Computed values

formula	space group	case	theory	remark	result
MgLa₄Cu	P4/mmm	-	PBEsol	-	computed band gap 0.00 eV
SrCu₂Ga₃	P6/mmm	lattice fixed to that of SrPd₂Ga₃	PBEsol	-	resistivity times mean free path, ρλ (along c) 12.78 10⁻¹⁶ Ω m²
HP3-SiS₂	-	-	PET-OMat-S+D3(BJ) (machine-learned potential)	-	mean lattice thermal conductivity at 300 K 10.79 W/(m K); lattice thermal conductivity across the c axis at 300 K 9.615 W/(m K); lattice thermal conductivity along the c axis at 300 K 13.13 W/(m K); mean lattice thermal conductivity at 300 K with a single isotope of each element 10.95 W/(m K)
Ta₂PtGa₃	R3̄m	-	PET-OMat-S (machine-learned potential)	-	bulk modulus 174 GPa
Ga₂AlSb₂As	Imm2	-	PBEsol	without LO-TO splitting	highest zone-center phonon frequency 326 cm-1
Mg₂Si₂P₃As	C2	-	PET-OMat-S (machine-learned potential)	-	volume 21.9 Å³/atom
RuCu₂Ag	P3m1	-	LDA	-	computed band gap 0.00 eV
Mg₆In₂N	Fm3̄m	-	r²SCAN+SOC	-	density of states within about 0.2 eV of the Fermi level 0.424 states/eV per atom
Sr₂HgO₂Cl₂	C2/m	biaxial ε_∥ = +0.5%, (001) plane	r²SCAN	-	computed smallest direct gap 4.335 eV
ScBiO₄	P2/c	-	PBEsol	-	formation energy -2.02 eV/atom
V₃C₂N	Immm	-	HISS	-	volume 8.5 Å³/atom
W₃ZnCd₂Al₆	Fmmm	-	PBEsol	doubtful: it relaxed to a cell whose proportions differ from the given one's by over 8%	volume 15.6 Å³/atom